First-principles data

| formula | space group | system | theory | remark | result |
|---|---|---|---|---|---|
| Pd2Si | P-62m | Co diffusing interstitially | optB86b-vdW on r²SCAN geometries | not checked against measurements; the whole cell distorts, so it may depend on the cell's size | activation energy for migration in three dimensions 1.67 eV; formation energy of the highest transition state for Co migration, referenced to bulk Co 2.84 eV |
| P-for-W substitution in amorphous W50Si20N30 | - | mean of the per-site values | PBEsol on r²SCAN geometries | not checked against measurements; a learned potential made the glass | substitutional formation energy referenced to bulk P and bulk W 1.13 eV |
| oxidation of the Si–Ge bond in Si(GeH3)2(OH)-GeH3 (a cluster model of SiGe) by aqueous H2O2 in the presence of F⁻ | - | 3 additional explicit water molecules, 1 M preassociated etchant, stepwise oxidation | ωB97M-V/C-PCM//B3LYP-D4 | this method missed its lab check; the change with temperature is unreliable; ωB97M-V's barriers for Ge and SiGe are far above those from measured etch rates | log10 of the per-bond transition state theory rate in s⁻¹ at 80 °C with 1 M preformed etchant complex 1.6 |
| amorphous ternary oxide containing gallium and zinc in a mole ratio of 1 to 1 | - | Ga atom (bonded to 4 O; 2.52 Å from the defect) at an O vacancy (charge +2; the missing O was bonded to 3 Ga; nearest metals Ga at 1.8 Å, Ga at 2.2 Å, Ga at 2.5 Å, Zn at 2.9 Å and Zn at 3.8 Å) | HSE06 on r²SCAN geometries | such values missed their lab check; a learned potential made the glass; includes a lasting rearrangement of the glass; the sign means little, as η is near 1 | nuclear quadrupole coupling constant C_Q of ⁷¹Ga 32.5 MHz |
| monolayer of MoS2 | - | one impact of a neutral 5 eV F atom, incident along the normal, aimed at a point 0.1 Å from the highest Mo atom, on a line that passes 1.77 Å from S at the top and 1.80 Å from S at the top, slab at 0 K | DFT-r2SCAN | not checked against measurements; one trajectory, not a mean | lasting energy change of the relaxed slab holding the F and whatever left it, at rest, relative to the untouched slab and the free projectile -1.29 eV |
| surface reaction RuCl2(CO)3_ads → RuCl(CO)3_ads + Cl_ads on Ru(0001) with 15.7 × 10¹⁴ cm⁻² of preadsorbed Zn | - | lateral cell area: 1.02 nm² | rev-vdW-DF2 | this method missed its lab check on clean surfaces' barriers | transition-state energy relative to the gas-phase reactant -2.09 eV; coverage-induced shift of the transition-state energy from its clean-surface value, both relative to the gas phase 2.71 eV |
| zinc-blende CdTe | F-43m | Re on Cd's site, with the pure elements as reservoirs | DFT-HSE06 | a hybrid suits this metal reservoir poorly; not checked against measurements | E_form (E_F at midgap) 4.15 eV; lowest-formation-energy charge state at midgap 1 e; defect formation energy ΔH_D,q (q = +2, E_F = E_V) 3.15 eV; defect formation energy ΔH_D,q (q = +1, E_F = E_V) 3.36 eV; defect formation energy ΔH_D,q (q = 0, E_F = E_V) 4.18 eV |
| short-circuited Ir(111)/Hf0.5Zr0.5O2(111)/Ir(111) capacitor with the film in the ferroelectric Pca2_1 phase | - | 6 cation planes thick, ordered alloy, fcc Ir strained to fit the film, abrupt single-domain model, polarization counted from cubic fluorite, polarized from bottom to top, with one O vacancy just under cation plane 3 from the bottom (by its place in the cubic fluorite), on a site that is fourfold in the bulk, one per 45 Å², neutral cell, planes counted from the interface that the polarization points away from | r²SCAN+rVV10 | not checked against measurements | local cation–anion polar displacement normal to the interface at cation plane 1 -0.10 Å; local cation–anion polar displacement normal to the interface at cation plane 2 -0.07 Å; local cation–anion polar displacement normal to the interface at cation plane 3 0.21 Å; local cation–anion polar displacement normal to the interface at cation plane 4 0.22 Å; local cation–anion polar displacement normal to the interface at cation plane 5 0.23 Å; local cation–anion polar displacement normal to the interface at cation plane 6 0.30 Å |
| 4H-SiC | P63mc | Ag substituting for Si (Ag_Si), 4H, charge +1, S = 1, hexagonal Si site, approximately C1 symmetry | DD-PBE0 on HSE06 geometries | - | spin population summed over all Ag atoms 0.29 electrons; spin population summed over all C atoms 1.56 electrons; spin population summed over all Si atoms 0.15 electrons |
| Br adsorbed on clean InP(110), coverage 10.9 nm⁻² | - | reaction 1/2 Br2(g) → Br(surface), A = 1.47 nm² per surface cell | r²SCAN+rVV10 | this method missed its lab check on metals; a rebuilt layer, which a real surface needn't reach | average ΔE of reaction over the coverage range from zero to the present coverage -1.44 eV; mean energy of reaction for raising the coverage from 8.2 per nm² to this value -1.00 eV |
| h-BN | P63/mmc | C on B's site next to C on B's site, at the measured lattice, charge +1, C2v symmetry, atom: the other of the defect's two C, with 3 N as neighbours | DFT-r2SCAN | - | largest eigenvalue of the on-site force-constant matrix (all other atoms held fixed) 60.5 eV/Å²; on-site IFC (intermediate axis, other atoms fixed) 59.6 eV/Å²; on-site force constant along the softest direction (all other atoms fixed) 8.46 eV/Å² |
| amorphous ternary oxide containing indium and gallium in a mole ratio of 1 to 5 | - | Ga atom (bonded to 4 O and 1 H; to 4 O without the defect; 1.76 Å from the defect) at an O vacancy holding one H (charge +1; as H on metal; the missing O was bonded to 3 Ga; nearest metals Ga at 1.8 Å, Ga at 1.9 Å, Ga at 2.2 Å, Ga at 3.6 Å and Ga at 3.8 Å) | LAK on r²SCAN geometries | such values missed their lab check; a learned potential made the glass | nuclear quadrupole coupling constant C_Q of ⁷¹Ga -19.6 MHz |
| Ge(SiH3)(OH)2-SiH3 + HO2⁻ reaction in aqueous solution (Ge–Si bond oxidation, SiGe cluster model) | - | 1 further explicit water, etchant at 1 mol/L, a second alternative to the lowest path found, multistep oxidation | DLPNO-CCSD(T)/CBS//B3LYP-D4 plus ωB97M-V/SMD solvation | this method missed its lab check; rough, as a constrained structure stands in for a saddle; with so few waters the barrier may be far off; ωB97M-V's barriers for Ge and SiGe are far above those from measured etch rates | ΔG‡ at 25 °C (maximum rise in G from the reactants or any prior minimum) 32.5 kJ mol⁻¹ |
| Si vacancy near the Si3N4/Si(001) interface | - | site with 4 bonded Si neighbours, 5.4 Å into Si from interface 1 | DFT-HSE06 | one site in one model | net spin polarization N↑ − N↓ in charge state 0 0.00 μB; nearest Si–Si spacing across the vacancy for q = 0 2.72 Å |
| a-SiO2 with F at an areal density of 4.1 × 10¹⁴ cm⁻² | - | etch step (*O)3SiF + CHF3(g) → (*O)2SiF2 + *OCHF2 (CHF3 breaking the Si-O back bond), cleavage of the 1.64 Å bond of the Si initially coordinated by F at 1.56 Å and O at 1.61, 1.62 and 1.64 Å, cell area 1.45 nm² | r²SCAN+rVV10 | one patch of a glass that a learned potential made; one site of one small amorphous model; the surface is metastable, as it has a lower form | dipole change Δμ per cell along the outward surface normal (TS minus starting surface) -0.35 e Å; Δμ_z per cell (surface with adsorbed products − initial surface, z pointing out of the surface) -0.11 e Å |
| La atom dissolved interstitially in amorphous In2O3 | - | in charge state +3, E_F = (E_VBM + E_CBM)/2, averaged over the most favourable site per cell | r²SCAN+rVV10 on r²SCAN geometries | not checked against measurements; a learned potential made the glass | E_sol (ref. bulk La) -8.74 eV; formation energy with μ_La set to the energy of an isolated La atom -12.95 eV |
| beta-Si3N4 | P63/m | interstitial Zn, neutral, 1e20 defects/cm³, 300 K, relaxation-time approximation | HSE06 (partly with r²SCAN force constants) + T-matrix and Boltzmann transport | the same calculation in r2SCAN missed its lab check; this method makes the pure crystal's conductivity far too high; rough, as an atom is too loosely held to be harmonic | cut-off frequency below which phonon modes account for 50% of the lattice heat conduction 4.1 THz; MFP below which phonons contribute 50% of the lattice thermal conductivity 210 nm |
| interstitial N2 molecule in InGaZnO4 (amorphous, low density, 5.24 g/cm³) | - | mean over sites beside voids | HSE06 (relaxed in HSE06) + transition-state theory with r²SCAN prefactors | a learned potential made the glass; not checked against measurements; a lower hop is often missed; one hop doesn't show how mobile it is | log10 k for the minimum-barrier hop of N2 to a new site (k in s⁻¹), q = 0, at 100 °C -13.2; log10 k for the minimum-barrier hop of N2 to a new site (k in s⁻¹), q = 0, at 250 °C -6.1; log10 k for the minimum-barrier hop of N2 to a new site (k in s⁻¹), q = 0, at 400 °C -2.1 |
| wurtzite AlN | P63mc | K substituting for Al (K_Al), total magnetic moment 1 μB for q = -1 and 0 μB for q = -2 | HISS | such values missed their lab check | full width at half maximum of the emission band at 0 K for electron capture at charge -1 0.56 eV; PL FWHM (0 K, hole capture, initial charge -2) 0.55 eV |
| NH2/H-terminated Si(100)-(2×1) (one of each per dimer, all NH2 on the same side of the dimer row) | - | reaction N-H* + Si2Cl6 → N-Si(SiCl3)Cl2* + HCl (first ligand exchange; SiCl3 = trichlorosilyl), lateral cell size 1.18 nm² | r²SCAN+rVV10 | - | zero-point energy correction to the transition-state energy relative to the separated reactants 0.04 eV |
| bare TiN(100) | - | C atom (in C2H5; bonded to 2 H and C, and to Ti of the surface; one of 2 alike) of the adsorbed product of the step ZnEt* → Zn* + Et* (earlier: ZnEt2 dissociates at its bond to Et), coverage 0.86 per nm² | PBEsol ΔSCF on r²SCAN+rVV10 geometries | its lab check passed, but had no case like this; the product may have lower forms | C 1s binding energy (referenced to the Fermi level, calibrated to one measured line) 283.31 eV |
| HfZrO4 | Pc | Ga–Al complex (Ga_Hf–Al_Zr), polar orthorhombic phase, Hf and Zr in alternate (001) planes, charge -1, spin 1/2, about C1 symmetry, nucleus: Hf with 7 O at 2.02 to 2.27 Å, 3.23 Å from the atom with the most spin | r²SCAN on HSE06 geometries | this charge is never the stable one; the isotropic part lacks core polarization | isotropic component of the ¹⁷⁷Hf hyperfine tensor -1.46 MHz; dipolar ¹⁷⁷Hf hyperfine coupling constant T (A∥ = a_iso + 2T) -0.04 MHz |
| gas-phase ligand exchange NbCp(CO)4 + AlH3 → NbH(CO)4 + AlH2Cp | - | - | r²SCAN-D4//ωB97X-D3(BJ) | not checked against measurements | enthalpy of the singlet transition state for step 1 of 2 relative to the separated reactants at 298 K 50.9 kJ mol⁻¹ |
| monoclinic HfO2 | - | N–Ti complex (N_i–Ti_Hf), overall spin moment 0 μB when the defect charge is -1, 1 μB when it is -2, metastable arrangement when it is -1 | DFT-HSE06 | one charge is never the lowest (negative U) | transition level ε(-2/-1) measured from the VBM 4.02 eV; transition level ε(-2/-1) measured down from the CBM 1.70 eV |
| one H_N substitutional defect at 4.8 Å depth under the ε-TaN(10-11) surface with N termination | - | - | BEEF-vdW on rescaled rev-vdW-DF2 geometries | the same calculation in rev-vdW-DF2 missed its lab check on pure metals | substitution energy (H taken from gaseous ½ H2, N returned to gaseous NH3 minus 3/2 H2) 2.85 eV |
| the reaction Al(CH3CH(CH2)CH3)3F* → Al(CH3CH(CH2)CH3)2F* + CH3CH(CH2)CH3* on Al/Ru-terminated RuAl(110) | - | - | rev-vdW-DF2 | this method puts whole depositions too far uphill | reaction energy for separately adsorbed reactants and products -1.18 eV |
| glassy In2O3 | - | nearest metal to an H on metal at interstitial H (charge -1) | HSE06 ΔSCF on r²SCAN geometries | not checked against measurements; a learned potential made the glass; without the cell's charged background, about 0.2 eV higher per unit of positive charge; some sites aren't minima in HSE06; some sites include a lasting rearrangement of the glass; most sites probably have a lower form | ΔE_B(In 3d) relative to the In average in the defect-free film (mean of 28 sites where the atom is In) -0.16 eV; In 3d CLS (min. of 28 In sites, site BE minus average In BE in the defect-free film) -0.54 eV; shift in In 3d core-electron binding energy (ΔCEBE) from the In average of the film without defects, maximum of 28 indium sites 0.32 eV; mean core-level binding-energy shift ΔE_B of In 3d (8 sites bonded to 4 O and 1 H, zero at the In average of the defect-free film) -0.10 eV; mean core-level binding-energy shift ΔE_B of In 3d (16 sites bonded to 5 O and 1 H, zero at the In average of the defect-free film) -0.24 eV; mean core-level binding-energy shift ΔE_B of In 3d (3 sites bonded to 6 O and 1 H, zero at the In average of the defect-free film) 0.02 eV |
| Ge(111) whose top-layer Ge atoms each carry one H | - | etch step I(g) → I (on the site's own Ge), with none of the surface's bonds parted (the first reaction of I• near the Ge-Ge back bond of (*Ge)3GeI), A = 1.25 nm² per surface cell | HSE06-D3(BJ)//r²SCAN+rVV10 with a ωB97M-V cluster correction | not checked against measurements; without the halogen atom's spin-orbit coupling | adsorption energy before reaction (negative if bound) -0.41 eV |
| an SnS-type monolayer of SiGeSeTe (Si and Te above, Ge and Se below) | - | relaxed from a polar start | DFT-r2SCAN | not checked against measurements; another form is lower than the polar one | computed band gap 0.85 eV |
| amorphous ternary oxide containing indium and zinc in a mole ratio of 1 to 1 | - | O atom (of a hydroxyl; neighbours In at 2.08 Å (which has 5 O), In at 2.32 Å (6 O), In at 2.39 Å (6 O); H at 1.013 Å; 1.01 Å from the defect) at interstitial H (charge +1; as a hydroxyl; nearest metals Zn at 2.5 Å, In at 2.6 Å, In at 2.6 Å, In at 2.7 Å and In at 3.1 Å), broadening of 1 eV, energy axis shifted so the ZnO peak matches experiment | r²SCAN with half a core hole | not checked against measurements; a learned potential made the glass; includes a lasting rearrangement of the glass | O K-edge XAS peak cross-section (1st of 2 peaks) 0.88 Mb; X-ray absorption cross-section σ at the 2nd of 2 O K-edge peaks 1.29 Mb |
| (100) ScF3 at the fivefold site | - | reaction Sc(DME)* + 3 F* → Sc vacancy + ScF3(DME)(g) (DME = 1,2-dimethoxyethane) at a top Sc atom (originally bonded to 5 F), A = 1.62 nm² per surface cell | rev-vdW-DF2//r²SCAN+rVV10 | not checked against measurements; includes a rearrangement of the surface; the vacancy's form may be peculiar to r2SCAN+rVV10 | energy to desorb the etch product 5.05 eV |
| gas-phase oxidative addition Ir(MeCp) + HBr → IrH(MeCp)Br | - | - | ωB97X-D3(BJ) | - | q(Ir) (Hirshfeld, product) 0.11 e |